Simulation summary

Crystal; System; Functional; Remark; Isotropic static electronic polarizability [Å3]
gaseous n-C4F9; name: nonafluorobutyl radical; ωB97M-V without VV10//ωB97X-D3(BJ); not checked against measurements; 8.68